According to HSE, Cu2ZnSiSe2Te2 (space group Fmm2) has an average volume per atom of 24.1 A^3/atom.
At the PET-OMAD-S (machine-learned potential) level, SnGeSSe (space group R3m) shows a shear modulus (VRH average) of 25.63 GPa, a modulus of elasticity (Hill average) of 64.78 GPa, a c<sub>11</sub> of 90.60 GPa, a c<sub>12</sub> of 26.34 GPa, a c<sub>13</sub> of 33.46 GPa and a c<sub>33</sub> of 53.46 GPa.
According to HISS, RbLiTeBr6 (space group P312) has a calculated minimum direct band gap of 3.625 eV, a shear modulus (VRH average) of 4.88 GPa, a modulus of elasticity (Hill average) of 12.74 GPa, a c<sub>11</sub> of 21.35 GPa, a c<sub>12</sub> of 8.84 GPa and a c<sub>13</sub> of 7.35 GPa.
At the r²SCAN level, Mo<sub>2</sub>P<sub>3</sub> (space group P-6m2) ((0001) biaxial strain, ε<sub>∥</sub> = +2.25%, ε<sub>⊥</sub> = 0) (remark: without LO-TO splitting) shows a highest-frequency Γ mode without LO–TO splitting of 530 1/cm.
At the PET-OMat-S (machine-learned potential) level, Ba<sub>4</sub>N<sub>2</sub>ClI (space group R-3m) shows a shear modulus (VRH average) of 18.27 GPa, a modulus of elasticity (Hill average) of 47.01 GPa, a c<sub>11</sub> of 61.02 GPa, a c<sub>12</sub> of 24.35 GPa, a c<sub>13</sub> of 22.99 GPa and a c<sub>33</sub> of 68.22 GPa.
According to MACE-MPA-0 (machine-learned potential), Na<sub>2</sub>ScBiS<sub>4</sub> (space group P2/m) has a bulk modulus of 44 GPa.
At the r²SCAN level, HfTaTi<sub>2</sub>N<sub>4</sub> (space group Cmmm) shows an E<sub>form</sub> of -1.71 eV per atom.
At the GGA-PBEsol level, NaAcSbH (space group P-6m2) shows an average volume per atom of 22.8 A^3/atom.